Calculated properties

Compound & System & Method & Remark & Calculated VBM-referenced mean energy of the in-gap impurity band (IB) for majority spin [eV] & Calculated E_min − E_VBM for the majority-spin impurity band in the gap [eV] & Calculated majority-spin in-gap impurity band maximum above the valence band edge [eV] & Occupancy of the majority-spin in-gap impurity band [%] & Weight of the majority-spin in-gap impurity states on the C site [%] & Degree of localisation of the majority-spin in-gap impurity band on the atoms neighbouring C [%] \\
\hline
carbon-doped AlAs (F-43m) with a dopant concentration of 3.4×10²⁰ atoms/cm³ (1.56% of the aluminum replaced) & periodically repeated neutral dopants, lattice constants fixed at the undoped r2SCAN values, no SOC & DFT (r2SCAN) & not checked against measurements & 1.16 & 0.84 & 1.24 & 83 & 23 & 40 \\